{"formula": "MnP-type NiSi", "case": "under uniaxial strain of +2% in the [100] direction, other dimensions fixed", "xc": "GFN1-xTB (tight binding)", "remark": "doubtful: it relaxed to a cell whose proportions differ from the given one's by over 8%", "ΔE vs. the undeformed cell [meV per atom]": 2.601, "σ (uniaxial, tension positive) [GPa]": 2.956}
{"formula": "InSn", "sg": "P4/mmm", "case": "+2% uniaxial strain along [100], other dimensions held", "xc": "optPBE-vdW", "remark": "doubtful", "ΔE vs. the undeformed cell [meV per atom]": 2.359}
{"formula": "palmierite-type Ba₃Nb₂O₈", "sg": "#166", "case": "(0001) plane strained biaxially by -2.4%, remaining dimensions unchanged", "xc": "DFT (PBEsol)", "ΔE vs. the undeformed cell [meV per atom]": 9.050, "average in-plane stress (tensile positive) [GPa]": -3.767}
{"formula": "chalcopyrite MgSiN₂", "sg": "#122", "case": "+1% isotropic strain within the (001) plane", "xc": "DFT (r2SCAN)", "ΔE vs. the undeformed cell [meV per atom]": 1.119, "average in-plane stress (tensile positive) [GPa]": 1.757}
{"formula": "cubic TaPtGa", "sg": "#216", "case": "under uniaxial strain of +2% in the [110] direction, other dimensions fixed", "xc": "PET-OMAD-S (machine-learned potential)", "ΔE vs. the undeformed cell [meV per atom]": 6.326, "σ (uniaxial, tension positive) [GPa]": 5.549}
{"formula": "monoclinic PNO", "sg": "#9", "case": "(001) plane strained biaxially by +3%, remaining dimensions unchanged", "xc": "DFT (r2SCAN)", "ΔE vs. the undeformed cell [meV per atom]": 6.295, "average in-plane stress (tensile positive) [GPa]": 3.120}
{"formula": "rhombohedral InAlN₂", "sg": "#160", "case": "+1.6% isotropic strain within the (10-10) plane", "xc": "DFT (PBEsol)", "ΔE vs. the undeformed cell [meV per atom]": 6.182, "average in-plane stress (tensile positive) [GPa]": 4.814}
{"formula": "rhombohedral InAl₃As₂Sb₂", "sg": "#160", "case": "+1.5% isotropic strain within the (0001) plane", "xc": "PET-OMAD-S (machine-learned potential)", "ΔE vs. the undeformed cell [meV per atom]": 4.341, "average in-plane stress (tensile positive) [GPa]": 1.683}
{"formula": "half-Heusler HfPdSn", "case": "-1.2% isotropic strain within the (111) plane", "xc": "DFT (PBEsol)", "ΔE vs. the undeformed cell [meV per atom]": 5.114, "average in-plane stress (tensile positive) [GPa]": -3.203}
{"formula": "tetragonal Ir₂PtNi", "sg": "#119", "case": "+1.5% isotropic strain within the (001) plane", "xc": "PET-OMat-S (machine-learned potential)", "ΔE vs. the undeformed cell [meV per atom]": 7.512, "average in-plane stress (tensile positive) [GPa]": 5.660}
{"formula": "Hf5ZrO6", "sg": "P-6", "case": "+3% shear strain between [1-100] and [0001]", "xc": "SevenNet-0 (machine-learned potential)", "ΔE vs. the undeformed cell [meV per atom]": 3.217, "shear stress σs [GPa]": 2.711}
{"formula": "triclinic CsTlCu₂Br₃Cl", "sg": "#1", "case": "(001) plane strained biaxially by +2.4%, remaining dimensions unchanged", "xc": "DFT (r2SCAN)", "ΔE vs. the undeformed cell [meV per atom]": 2.920, "average in-plane stress (tensile positive) [GPa]": 0.525}
{"formula": "monoclinic PtSeSO₈", "sg": "#8", "case": "+1.6% isotropic strain within the (010) plane", "xc": "rVV10", "ΔE vs. the undeformed cell [meV per atom]": 1.029, "average in-plane stress (tensile positive) [GPa]": 0.740}
{"formula": "B2PAs", "sg": "P-4m2", "case": "+3% shear strain between [100] and [001]", "xc": "PET-MAD-S 1.6 (machine-learned potential)", "ΔE vs. the undeformed cell [meV per atom]": 5.857, "shear stress σs [GPa]": 4.935}
{"formula": "Al2Se3", "sg": "Cc", "case": "+1% biaxial strain in the (001) plane", "xc": "r2SCAN+rVV10", "ΔE vs. the undeformed cell [meV per atom]": 1.143, "average in-plane stress (tensile positive) [GPa]": 0.718}
{"formula": "cubic Ti₂WNi", "sg": "#225", "case": "+1.5% [001] uniaxial strain", "xc": "EAM (force field)", "ΔE vs. the undeformed cell [meV per atom]": 0.582, "σ (uniaxial, tension positive) [GPa]": 0.782}
{"formula": "rhombohedral Mg₂Hg₂S₃Se", "sg": "#160", "case": "-1% isotropic strain within the (11-20) plane", "xc": "MACE-MPA-0 (machine-learned potential)", "ΔE vs. the undeformed cell [meV per atom]": 1.215, "average in-plane stress (tensile positive) [GPa]": -0.744}
{"formula": "monoclinic MoSTe", "sg": "#8", "case": "+1.5% [010] uniaxial strain", "xc": "r2SCAN+D3(BJ)", "ΔE vs. the undeformed cell [meV per atom]": 2.311, "σ (uniaxial, tension positive) [GPa]": 2.204}
{"formula": "rhombohedral InGa₅Sb₆", "sg": "#146", "case": "-2% isotropic strain within the (0001) plane", "xc": "DFT (LDA)", "ΔE vs. the undeformed cell [meV per atom]": 9.481, "average in-plane stress (tensile positive) [GPa]": -2.707}
{"formula": "trigonal In₂GaN₃", "sg": "#164", "case": "-0.75% [0001] uniaxial strain", "xc": "DFT (r2SCAN)", "ΔE vs. the undeformed cell [meV per atom]": 0.810, "σ (uniaxial, tension positive) [GPa]": -2.894}
{"formula": "FeSi-type RuSi", "case": "+1.5% [001] uniaxial strain", "xc": "rVV10", "ΔE vs. the undeformed cell [meV per atom]": 1.452, "σ (uniaxial, tension positive) [GPa]": 2.246}
{"formula": "2H-YCuO2", "sg": "P63/mmc", "case": "-0.8% biaxial strain in the (10-10) plane", "xc": "WC", "ΔE vs. the undeformed cell [meV per atom]": 1.571, "average in-plane stress (tensile positive) [GPa]": -2.083}
{"formula": "orthorhombic RbO₂Cl", "sg": "#63", "case": "+1.8% shear, axes [001] and [100]", "xc": "r2SCAN+D4", "ΔE vs. the undeformed cell [meV per atom]": 0.126, "shear stress σs [GPa]": 0.113}
{"formula": "delafossite CuAlO2", "sg": "R-3m", "case": "-2% uniaxial strain along [0001]", "xc": "rigid-ion Morse (force field)", "ΔE vs. the undeformed cell [meV per atom]": 10.04, "σ (uniaxial, tension positive) [GPa]": -16.71}